Computed values

Task: estimate the CCSD(T)//ωB97X-D3(BJ) result for the gas-phase dissociative ionization e⁻ + MeCHO → HCO + CH3⁺ + 2 e⁻ (parent molecule: acetaldehyde).
Answer: 0 K thermochemical threshold energy 13.36 eV

Q: What does ωB97M-V//ωB97X-D3(BJ) give for the gas-phase dissociative ionization e⁻ + AsCl2(NHMe) → AsCl(NHMe) + Cl⁺ + 2 e⁻ (remark: not checked against measurements)?
A: The 0 K thermochemical threshold energy is 16.32 eV.

Task: estimate the HSE06 + Boltzmann transport with a constant mean free path result for SnP₃ (R3̄m) (r2SCAN-relaxed structure) (remark: the same calculation in r2SCAN missed its lab check).
Answer: ordinary RH at 295 K (H ∥ a, low-field limit, negative if electron-like) -3.23 ×10⁻¹⁰ m³/C, low-field ordinary RH (295 K, H ∥ c) -0.554 ×10⁻¹⁰ m³/C and ordinary RH at 295 K (low-field limit, directional average, negative if electron-like) -2.34 ×10⁻¹⁰ m³/C

Q: What does HSE06 give for oxygen-vacancy–fluorine complex near the interface of an amorphous HfO₂ film on amorphous InGa₃Zn₂O₈ (a-HfO₂ side of interface 1, d = 2.0 Å) (remark: one site in one model; shallow levels aren't counted)?
A: The thermodynamically stable charge state for all Fermi levels in the gap of amorphous InGa₃Zn₂O₈ is 1 e.

Q: What does r2SCAN-D4//PBE0-D3(BJ) give for the gas-phase reaction AlH2(nPr) → AlH + C3H8 (remark: not checked against measurements)?
A: The ΔH‡_298K for a single step is 215.8 kJ mol⁻¹.

Q: What does PBE0-D3(BJ) give for gaseous Zn(guan)2 (guan: N,N'-diisopropyl-2-dimethylamidoguanidinato)?
A: The shortest center-to-ligand Zn-N distance is 2.019 Å, the maximum Zn-N distance between the central atom and its ligands is 2.023 Å, the q_IAO of the central Zn is 1.42 e and the QTAIM charge on the central Zn is 1.18 e.

Q: What does binary-encounter-Bethe (BEB) theory on Hartree-Fock orbitals with an ωB97M-V threshold give for gaseous Y(OMe)2 (name: dimethoxoyttrium) (remark: not checked against measurements; Hartree-Fock's electronic state may differ from DFT's)?
A: The total electron-impact ionization cross section Q_ion(50 eV) is 13.0 Å², the total electron-impact ionization cross section Q_ion(70 eV) is 13.6 Å², the total electron-impact ionization cross section Q_ion(100 eV) is 13.3 Å², the total electron-impact ionization cross section Q_ion(200 eV) is 10.6 Å², the total electron-impact ionization cross section Q_ion(500 eV) is 6.34 Å² and the total electron-impact ionization cross section Q_ion(1000 eV) is 3.87 Å².

Q: What does PBEsol ΔSCF on r2SCAN+rVV10 geometries give for an O atom (bonded to H and C, and to Al of the surface) of intact adsorbed EtOH on F-terminated amorphous Al₂O₃ (7.2 F nm⁻²) (surface coverage 0.90 nm⁻²) (remark: its lab check passed, but had no case like this; one small patch, and a learned potential made the glass; the surface is metastable, as it has a lower form)?
A: The O 1s core-level binding energy (CLBE, from the surface's pre-adsorption vacuum level, aligned to one measured peak) is 541.04 eV and the oxygen 1s core-electron binding energy shift (ΔCEBE) from the same level in the substrate is 3.30 eV.

Q: What does a collision-limit estimate on ωB97M-V//PBE0-D3(BJ) give for the gas-phase reaction [Mg(OH)2]2 → 2 Mg(OH)2 (remark: not checked against measurements)?
A: The log10 of the upper limit to the high-pressure-limit rate constant (s⁻¹) at 200 °C is -12.1, the log10 of the upper limit to the high-pressure-limit rate constant (s⁻¹) at 300 °C is -6.7 and the log10 of the upper limit to the high-pressure-limit rate constant (s⁻¹) at 400 °C is -3.0.

Task: estimate the HSE06 on r2SCAN geometries result for a Zn atom (bonded to 4 O; 3.63 Å from the defect) at an O vacancy (charge +2; the missing O was bonded to 1 Ga and 2 Zn; nearest metals Zn at 2.0 Å, Ga at 2.0 Å, Zn at 2.5 Å, Zn at 3.2 Å and Ga at 3.2 Å) in Ga-Zn-O in the amorphous phase (Ga:Zn at. ratio 1:5) (remark: such values missed their lab check; a learned potential made the glass).
Answer: C_Q(⁶⁷Zn) -20.8 MHz

Task: estimate the r2SCAN+rVV10//rev-vdW-DF2 result for the (CH₃)₃CN adlayer on the N-terminated ε-TaN(101̄1) surface (A = 1.96 nm²) (remark: not checked against measurements).
Answer: coverage-dependent average formation energy per adsorbate, θ = 3.6 nm⁻², relative to CH₄, NH₃ and H₂ in the gas phase 0.99 eV

Task: estimate the rev-vdW-DF2//r2SCAN+rVV10 result for tetrakis(tert-butoxo)hafnium adsorbed on a full inhibitor layer of trimethoxy(propyl)silane (bound by Si(nPr)(OMe)3 → SiC5H13O2* + CH2O* + ½ H2; 2.0 per nm²) on bare tungsten(110) (supercell area of 1.48 nm²) (remark: not checked against measurements).
Answer: molecular E_ads, negative for exothermic adsorption -0.90 eV

Task: estimate the HISS result for V_O–B_Si in quartz (SiO₂) (P3₂21) (overall spin moment 1 μB when the defect charge is 0, 0 μB when it is -1) (remark: the pair isn't bound at some charges; this method missed its lab check).
Answer: acceptor ionization energy (0/1-) 6.06 eV and charge-state transition level (0/1-) under the CBM 2.91 eV

Q: What does r2SCAN give for Ru (P6₃/mmc)?
A: The unit cell dimension a is 2.704 Å and the c lattice constant is 4.263 Å.

Q: What does binary-encounter-Bethe (BEB) theory on Hartree-Fock orbitals with an ωB97M-V threshold give for gaseous Sn(O)H (name: hydridooxotin) (remark: not checked against measurements; its ionization threshold is unsure)?
A: The total electron-impact ionization cross section Q_ion(70 eV) is 5.60 Å², the total electron-impact ionization cross section Q_ion(100 eV) is 5.31 Å², the total electron-impact ionization cross section Q_ion(200 eV) is 4.09 Å², the total electron-impact ionization cross section Q_ion(500 eV) is 2.36 Å² and the total electron-impact ionization cross section Q_ion(1000 eV) is 1.42 Å².

Task: estimate the PBE0-D3(BJ)//ωB97X-D3(BJ) result for the gas-phase dissociation CoCl(tmeda) → CoCl + tmeda (tmeda: tetramethylethylenediamine) (remark: not checked against measurements; the double hybrid and the other functionals disagree).
Answer: D_0 2.15 eV

Q: What does RPBE//rev-vdW-DF2 give for the ligand-dissociation step Ir(cyclo[C(CHCH₃)CHCHCHCH])(CO)₂* ⟶ Ir(CO)₂* + cyclo[C(CHCH₃)CHCHCHCH]* at the Ir(111) surface (remark: this method puts whole depositions too far uphill)?
A: The energy change of the surface reaction, each species adsorbed on its own is -0.40 eV.

Q: What does CCSD(T)//ωB97X-D3(BJ) give for the unimolecular gas-phase decomposition of In(AsH₃) to In + AsH₃ (remark: not checked against measurements)?
A: The D_0 is -0.02 eV.

Q: What does r2SCAN with semicore states give for an In atom (bonded to 5 O at 2.05 to 2.21 Å) in amorphous InGaZnO4 of low density (4.75 g/cm³) (defect-free, quenched sample 1) (remark: such values missed their lab check, which had only other elements; a learned potential made the glass)?
A: The ¹¹⁵In C_Q is 337 MHz.

Task: estimate the r2SCAN+rVV10 result for SiHMe3 adsorbed on bare anatase TiO2(101) (non-dissociative adsorption, θ = 0.86 nm⁻²).
Answer: deformation energy of the substrate 0.06 eV, adsorbate deformation energy 0.04 eV, interaction energy between the deformed adsorbate and the deformed surface -0.82 eV and non-local van der Waals contribution to the adsorption energy -0.31 eV

Q: What does transition-state theory on r2SCAN+rVV10 (no better than guessing on published processes) give for the initial uptake of tricarbonyl(2,3-dimethylbutadiene)ruthenium after the inhibitor pyridine (100 Pa; a layer with a one-molecule gap in each cell wherever it stays) on TiN(100) (bare) vs. a-Si₃N₄ (NH₂: 4.3 nm⁻², NH: 4.3 nm⁻²) (precursor pressure at the surface 10 Pa) (remark: this method missed its lab check on sticking probabilities; first steps on ideal surfaces, not a film's selectivity; one patch of a glass that a learned potential made; the limits are for a further step that takes 1 s or no time; the slab has a lower form; this approach missed its lab check on selectivity; uptake on TiN(100) may be too low)?
A: The log₁₀ of uptake rate on TiN(100) over Si₃N₄ (lower limit, 150 °C) is -5.5, the log₁₀ of uptake rate on TiN(100) over Si₃N₄ (lower limit, 250 °C) is -7.5, the log₁₀ of uptake rate on TiN(100) over Si₃N₄ (lower limit, 350 °C) is -8.9, the upper bound of the log10 uptake-rate ratio of TiN(100) to Si₃N₄ at 150 °C is -2.6, the upper bound of the log10 uptake-rate ratio of TiN(100) to Si₃N₄ at 250 °C is -2.6 and the upper bound of the log10 uptake-rate ratio of TiN(100) to Si₃N₄ at 350 °C is -2.5.

Task: estimate the PBEsol (partly with r2SCAN force constants) + T-matrix and Boltzmann transport result for an Er atom occupying an In lattice site in zinc-blende InAs (neutral charge state, defect density 1×10²⁰ cm⁻³) (remark: the same calculation in r2SCAN missed its lab check; the host's gap nearly or wholly closes in this functional).
Answer: mean phonon-defect scattering rate at 0.5 THz (force-constant perturbation only) 0.37 ns⁻¹, mean phonon-defect scattering rate at 1 THz (force-constant perturbation only) 21 ns⁻¹, mean phonon-defect scattering rate at 1.5 THz (force-constant perturbation only) 45 ns⁻¹ and mean phonon-defect scattering rate at 2 THz (force-constant perturbation only) 23 ns⁻¹

Task: estimate the r2SCAN + a Boltzmann size-effect model result for InMg (P4/mmm) (monocrystalline with (111) top facet, current flow along [11̄0], zero surface specularity) (remark: not checked against measurements; its bulk resistivity comes from a calculation that missed its lab check).
Answer: electrical resistivity as a 5 nm thin film at 295 K 17.8 μΩ·cm, electrical resistivity as a 10 nm thin film at 295 K 11.3 μΩ·cm and electrical resistivity as a 20 nm thin film at 295 K 7.99 μΩ·cm

Task: estimate the r2SCAN-D4//ωB97X-D3(BJ) result for gaseous CoO2 (name: cobalt dioxide) (remark: not checked against measurements; a ground state's spin is unsure; lacks the spin-orbit correction).
Answer: AIE (cation rearranges) 9.72 eV